Calculated properties

We ran r2SCAN+rVV10 on orthorhombic BaCaCdSb2 (Cmc21) and found that its electric field gradient Vzz at Ba is 2.87 ×10²¹ V/m², its barium electric field gradient (EFG) asymmetry parameter is 0.73, its magnitude of the Ba quadrupole coupling constant is 16.4 MHz, its highest Ba NQR frequency is 8.91 MHz, its electric field gradient Vzz at Ca is 1.24 ×10²¹ V/m² and its calcium electric field gradient (EFG) asymmetry parameter is 0.06.